At the HSE06 on r²SCAN+rVV10 geometries level, the (11-20)-plane 180° domain wall of wz-ZnS (armchair inversion domain wall, biaxial strain of +4% normal to the polar axis) (remark: not checked against measurements; small changes of the gap are unreliable) shows a calculated band gap (of a single domain, on the supercell's k-mesh) of 3.01 eV, a calculated band gap (with the walls, on the supercell's k-mesh) of 2.99 eV, a valence-band offset relative to a single domain of 0.03 eV and a conduction band offset relative to a single domain of 0.01 eV.
At the transition-state theory on HSE06-D3(BJ)//r²SCAN+rVV10 level, the reaction O-H* + Ru(EtCp)2 → O-Ru(EtCp)* + EtCpH (Ru(EtCp)2 = bis(ethylcyclopentadienyl)ruthenium) at a full inhibitor layer of butyltrihydroxysilane (bound by Si(nBu)(OH)3 + H* → SiC4H11O2* + H2O; 2.8 per nm²) on OH-terminated amorphous SiO2 (4.1 OH nm⁻²) (1.45 nm² supercell, gas pressure 10 Pa) (remark: not checked against measurements; from a constrained structure, not a true saddle; one patch of a glass that a learned potential made; the slab has a lower form; with estimated vibrations) shows a log10(k/s⁻¹) from the adsorbed state at 250 °C of -21.4.
According to r2SCAN meta-GGA, Al impurity at the coincidence-matched Ir(111)/Ta(110) (bcc) heterointerface (solute coverage 1 atom per 0.77 nm², 6:5 coincidence cell, 19.5° rotation, Ta strained 0.8% and -1.3%) (remark: this method missed its lab check; an idealized interface, with no sites tried inside the Ta; the conductor would break within itself first) has a Rice-Wang ΔW_sep per solute, solute retained on the cleaved Ta surface (< 0 embrittling) of 1.52 eV and a change in the Griffith work of interfacial separation due to the solute (solute on the Ta fracture surface) of 0.32 J/m^2.
At the RPBE at r²SCAN's lattice level, a defect pair of a Mg-for-Al substitution and an interstitial H atom in α-Al2O3 [No. 167] (charge 0, C1 symmetry, local vibrational mode: the 2nd highest of 3, a bend or wag of H across its bond to O) shows a harmonic frequency of 1346 cm^-1.
At the r2SCAN meta-GGA level, Si solute atom in the Σ9 (221)/[1-10] symmetric tilt GB of face-centred cubic Cu (substitutional at a Cu site 0.5 Å from the GB plane, one solute per 0.77 nm²) (remark: this method missed its lab check) shows an impurity segregation energy with respect to the substitutional position in bulk Cu (negative = attractive) of -0.22 eV.
According to PBE0-D3(BJ)//ωB97X-D3(BJ), the gas-phase dissociative ionization e⁻ + MnBr(CO)4 → MnBr(CO)3⁺ + CO + 2 e⁻ (remark: not checked against measurements) has a thermochemical threshold at 0 K of 8.30 eV.
At the transition-state theory on r²SCAN+rVV10 level, the reaction [C2H3O2]* + Ru(dmpd)2 → dmpd* + [C2H3O2]Ru(dmpd)* (Ru(dmpd)2 = bis(2,4-dimethylpentadienyl)ruthenium) at a full inhibitor layer of acetic acid (bound by AcOH → C2H3O2* + ½ H2; 7.6 per nm²), less one molecule per cell, on clean Ru(0001) (1.57 nm² supercell, gas pressure 10 Pa) (remark: not checked against measurements; from a constrained structure, not a true saddle; the final products' energy is unknown; with estimated vibrations) shows a lg(r_net / s⁻¹) per site, competing pathways excluded, T = 150 °C of -57.3, a lg(r_net / s⁻¹) per site, competing pathways excluded, T = 250 °C of -46.9 and a lg(r_net / s⁻¹) per site, competing pathways excluded, T = 350 °C of -39.8.
At the harmonic transition-state theory on r²SCAN+rVV10//rev-vdW-DF2 level, the elementary step SiFI2* → SiI2* + F* on Si-terminated MoSi2(10-11) (hexagonal phase) (remark: the same calculation in rev-vdW-DF2 missed its lab check on barriers; the surface itself rearranges) shows a log10 of the reverse reaction rate per site in s⁻¹ at unit coverages and 300 °C of 3.2.
According to r²SCAN ΔSCF on r²SCAN+rVV10 geometries, a surface Ti atom (bonded to 2 H and 8 Si, and to B of the adsorbate; 0.1 Å above the adsorbate-free surface's top heavy atom) beside reacted B2H6 (rearranged) on clean C54-TiSi2(001) (adsorbate coverage of 0.64 per nm²) (remark: its lab check passed, but had no case like this; the thin slab distorts; the surface is metastable, as it has a lower form; its calibration, in a metal, may not carry over; other products may be lower) has a Ti 2p3/2 BE (vs. E_F, one-point calibration to experiment) of 454.13 eV.
According to ωB97M-V//PBE0-D3(BJ), the gas-phase reaction BMe(NMe2)2 → BMe(NMe2) + NMe2 (remark: not checked against measurements) has a bond strength as the dissociation enthalpy at T = 298 K of 460.0 kJ/mol, a Gibbs free energy of reaction at 298 K and 1 bar of 400 kJ/mol, a Gibbs free energy of reaction at 500 K and 1 bar of 360 kJ/mol and a Gibbs free energy of reaction at 700 K and 1 bar of 321 kJ/mol.
According to r2SCAN meta-GGA, an O atom (bonded to 1 Ga and 3 Zn; 2.97 Å from the defect) at interstitial H (charge +1; as a hydroxyl; nearest metals Zn at 2.4 Å, Zn at 2.6 Å, Zn at 2.6 Å, Zn at 3.0 Å and Ga at 3.0 Å) in Ga-Zn-O in the amorphous phase (Ga:Zn at. ratio 1:5) (remark: such values missed their lab check; a learned potential made the glass) has a nuclear quadrupole coupling constant C_Q of ¹⁷O of -1.94 MHz and an electric field gradient asymmetry parameter of 0.44.
According to RPBE on r²SCAN geometries, a Mg-for-Cu substitution in Al2Cu [No. 140] (element-rich limits at μ_i = μ_i(pure element) or where a vacancy formation energy reaches zero, other compounds neglected) (remark: not checked against measurements) has a dissolution energy of Mg from bulk Mg (Cu-rich) of 1.48 eV and a dissolution energy of Mg from bulk Mg (Al-rich) of 1.02 eV.
According to B2GP-PLYP-D3(BJ)//ωB97X-D3(BJ), the gas-phase dissociative electron attachment e⁻ + Hf(O)H2 → Hf(O)H⁻ + H (remark: not checked against measurements) has a thermochemical threshold at 0 K of 1.49 eV.
At the HISS level, a regular Si-Si bond with added NH near the interface of SiO2 on Si(001) (model 2) (1.9 Å into the Si from interface 1) (remark: one site in one model; a lower structure may be missing; not checked against measurements) shows a passivation reaction energy (negative if exothermic) exchanging atoms with N2 molecules and H2 molecules (Fermi level at mid-gap of Si) of -2.08 eV and a passivation reaction energy (negative if exothermic) from NH3, releasing H2 (Fermi level at mid-gap of Si) of -0.85 eV.
According to r2SCAN meta-GGA, a vacant Si site in Si2N2O [No. 36] (net spin moment: 1 μB for charge -1, 0 μB for charge -2, metastable defect configuration for charge -2) (remark: one charge is never the lowest (negative U); such barriers missed their lab check, and real ones can be far lower) has an electron capture barrier E_b (classical, CCD, initial charge state q = -1) of 1.60 eV and an E_b (Marcus), electron capture, q = -1 of 2.19 eV.
According to ωB97M-V//ωB97X-D3(BJ), the gas-phase dissociative ionization e⁻ + Ti(MeCp)Cl3 → TiCl3 + MeCp⁺ + 2 e⁻ (remark: not checked against measurements; a ground state's spin is unsure) has a thermochemical threshold at 0 K of 10.98 eV.
At the HSE06 hybrid DFT level, a C-for-O substitution in Dy2O3 [No. 206] shows a nearest-neighbour distance d_NN of C (neighbour: O), charge +1 of 1.44 Å, a C displacement from the ideal lattice site, charge state +1 of 1.51 Å, a nearest-neighbour distance d_NN of C (neighbour: Dy), charge 0 of 2.31 Å, a C displacement from the ideal lattice site, charge state 0 of 0.16 Å, a nearest-neighbour distance d_NN of C (neighbour: Dy), charge -1 of 2.28 Å and a C displacement from the ideal lattice site, charge state -1 of 0.11 Å.
At the CCSD(T)//ωB97X-D3(BJ) level, the gas-phase dissociative ionization e⁻ + SnH3Cl → SnH3⁺ + Cl + 2 e⁻ (remark: not checked against measurements) shows a thermochemical threshold at 0 K of 11.55 eV.
At the LAK on r²SCAN geometries level, an O atom (bonded to 2 In and 1 Ga at 1.88 to 2.17 Å) in a-InGaZnO4 (quenched sample no. 7, free of defects) (remark: such values missed their lab check; a learned potential made the glass) shows a nuclear quadrupole coupling constant C_Q of ¹⁷O of 5.99 MHz.
At the scalar-relativistic Hartree-Fock level, the ruthenium–cadmium neutral-atom pair in isolation (lowest-lying state found, unrestricted orbitals) (remark: unlike r2SCAN's) shows a number of unpaired electrons (n_α − n_β) at r = 0.45 Å of 6, a number of unpaired electrons (n_α − n_β) at r = 0.5 Å of 6, a number of unpaired electrons (n_α − n_β) at r = 0.7 Å of 2, a number of unpaired electrons (n_α − n_β) at r = 1.1 Å of 4, a number of unpaired electrons (n_α − n_β) at r = 1.2 Å of 2 and a number of unpaired electrons (n_α − n_β) at r = 1.8 Å of 4.
According to r2SCAN meta-GGA, (100) cleavage of AlRh [No. 221] (fracture surfaces ending in Al and Rh layers respectively, originally 1.49 Å apart) (remark: r2SCAN probably overstates the clean faces' magnetism) has a tensile stress across the cleavage plane when rigidly opened by 0.15 Å of 19.5 GPa, a tensile stress across the cleavage plane when rigidly opened by 0.3 Å of 28.8 GPa, a tensile stress across the cleavage plane when rigidly opened by 0.45 Å of 32.7 GPa, a tensile stress across the cleavage plane when rigidly opened by 0.6 Å of 34.2 GPa, a tensile stress across the cleavage plane when rigidly opened by 0.66 Å of 34.3 GPa and a tensile stress across the cleavage plane when rigidly opened by 0.8 Å of 33.7 GPa.
At the PBEsol ΔSCF on r²SCAN geometries level, a Mg-for-Hf substitution in ordered Hf0.5Zr0.5O2 [No. 7] (polar orthorhombic phase, Hf and Zr in alternate (001) planes, charge -2, atom: Zr with 7 O at 1.98 to 2.28 Å, 3.6 Å from the defect) (remark: such values missed their lab check, which had only other elements) shows a Zr 3d XPS chemical shift relative to the defect-free host of -0.44 eV.
At the PBEsol on HSE06 geometries level, the Se–vacancy pair in diamond cubic Si (charge +1, spin 1/2, about Cs symmetry, nucleus: Si with 4 Si at 2.35 to 2.36 Å, 5.92 Å from the atom with the most spin, mean of 2 alike) (remark: the isotropic part lacks core polarization) shows an isotropic part of the ²⁹Si hyperfine tensor of -12.0 MHz and a ²⁹Si dipolar hyperfine coupling T (A∥ = a_iso + 2T) of -1.97 MHz.
According to HSE06 on r²SCAN geometries, an In atom (neighbours O at 2.05, 2.09, 2.12, 2.18 and 2.19 Å; nearest metal Ga at 3.12 Å; 4.66 Å from the defect) at an O vacancy (charge +1; the missing O was bonded to 3 Ga; nearest metals Ga at 1.8 Å, Ga at 2.5 Å, Ga at 2.7 Å, In at 3.0 Å and Ga at 3.3 Å) in In-Ga-O in the amorphous phase (In:Ga at. ratio 1:1) (remark: a learned potential made the glass; it may ionize in a larger cell; this form is never the stable one in HSE06) has an integrated s spin density within the atom's PAW sphere of 0.006 electrons, a p contribution to the atom's net spin in its projector augmented-wave (PAW) sphere of 0.002 electrons and a net spin of d character in the atom's projector augmented-wave sphere of 0.001 electrons.
According to r2SCAN meta-GGA, the Al3Nb(001) surface [No. 139] (D022 structure, 17.1 Å slab, relaxed in the 1×1 cell, cut between atomic planes 2.14 Å apart, with Al outermost on one side and Nb and Al on the other, on the side cut with Al outermost, for the outermost Al atom) (remark: may depend on the slab's thickness) has a z − z_bulk (z along the outward surface normal) of -0.03 Å, a magnitude of the lateral shift from the unrelaxed bulk position of 0.00 Å, a Bader charge of 0.07 e and a nearest-neighbor Al-Al distance of 2.71 Å.
At the DD-RSH-CAM level, a Cr-for-B substitution in c-BP (remark: this method missed its lab check) shows a most positive thermodynamically stable charge state of 1 e and a q_min (lowest stable charge state) of -1 e.
At the ωB97M-V//ωB97X-D3(BJ) level, the gas-phase dissociation GeMe3(CH2tBu) → GeMe3 + CH2tBu (remark: not checked against measurements) shows a D_0 of 3.32 eV.
At the r2SCAN meta-GGA level, a Ga atom (bonded to 4 O and 1 H; to 4 O without the defect; 1.83 Å from the defect) at interstitial H (charge -1; as H on metal; nearest metals Zn at 1.6 Å, Ga at 1.8 Å, In at 3.0 Å, In at 3.2 Å and Zn at 3.3 Å) in a-In–Ga–Zn–O with cation ratio In:Ga:Zn = 2:1:1 (remark: such values missed their lab check; a learned potential made the glass; usually not the lowest form at this charge) shows a ⁷¹Ga quadrupolar coupling constant C_Q of 24.2 MHz and an electric field gradient asymmetry parameter of 0.74.
At the transition-state theory on rev-vdW-DF2//r²SCAN+rVV10 level, the reaction SiH3Me → SiH2Me* + H* (SiH3Me = methylsilane) on Ge(100)-(2×1), with one H on each dimer atom (1.28 nm² cell, gas at 10 Pa) (remark: this method missed its lab check on sticking probabilities; with estimated vibrations) shows a log10(k/s⁻¹) from the adsorbed state at 250 °C of -2.8.
According to r²SCAN-D4//ωB97X-D3(BJ), the gas-phase dissociative electron attachment e⁻ + W(iPr)F5 → W(iPr)F4 + F⁻ (remark: not checked against measurements) has a thermochemical threshold at 0 K of 1.36 eV.
According to r²SCAN-D4/SMD//B3LYP-D4 with no outer waters, the aqueous conversion of [MoO3Cl2(H2O)]²⁻ (distorted octahedral, singlet) to [MoO2Cl2(OH)2]²⁻ (octahedral, singlet) (balanced by liquid water) (remark: not checked against measurements) has a standard free energy change ΔG° at 25 °C of -1.8 kJ/mol.
At the DD-PBE0 level, amorphous indium zinc oxide (In:Zn = 1:1) with self-trapped holes forming a peroxide defect of charge +2 (on atoms within a few Å of an O site at the top of the valence band, originally bonded to Zn at 1.95 Å, Zn at 1.97 Å, Zn at 2.16 Å, In at 2.17 Å, Fermi level at the conduction band minimum, against the perfect film) (remark: a learned potential made the glass; not checked against measurements, and a related check on crystals missed; one site in one model) shows an E_form, charge state +2 of 2.41 eV.